| compound | case | functional | remark | stable charge state at the VBM of 4H-SiC [e] | lowest-formation-energy charge state at the 4H-SiC conduction band minimum [e] |
|---|---|---|---|---|---|
| O on C's site near the interface of SiO2 on the polar faces of 4H-SiC | 6.2 Å into the 4H-SiC from interface 2, the C face, (000-1), of 4H-SiC against SiO2, at a site bonded to 4 Si | HSE06 | one site in one model; shallow levels aren't counted | 2 | 0.00 |